With DFT-PBEsol, we obtain for SrTaNO2 (space group Ama2) a volume of 13 Å³ per atom.